Calculations on AlMe2Cl on clean TaC(100) (molecular adsorption, coverage 0.78 nm⁻²) with vdW-DF2 yield a shortest bond from adsorbate Cl to surface Ta of 2.72 Å.
With rev-vdW-DF2, we obtain for BCl3 adsorbed on bare θ-TaN(0001), ending in Ta (coverage 1.12 per nm², intact) (remark: the surface is metastable, as it has a lower form; at best metastable, as a reacted form is lower in r2SCAN+rVV10) a shortest bond from adsorbate Cl to surface Ta of 2.55 Å.
With r2SCAN+rVV10, we obtain for AlCl₃ on an amorphous Ta₂O₅ film surface with [OH] = 4.7 nm⁻² (molecular adsorption, coverage 0.79 nm⁻²) (remark: partly dissociated, with a bond stretched by over 18%; one small patch, and a learned potential made the glass; the surface is metastable, as it has a lower form) a shortest bond from adsorbate Cl to surface Ta of 2.54 Å, a shortest bond from adsorbate Al to surface O of 1.86 Å, an O-H(surf)···Cl hydrogen bond length (shortest, H···Cl) of 2.19 Å and a largest change in Al–Cl bond distance upon adsorption of 0.382 Å.
With rev-vdW-DF2, we obtain for atomic Cl adsorbed on clean Ta(110) (coverage of 0.81 nm⁻²) a shortest bond from adsorbate Cl to surface Ta of 2.55 Å.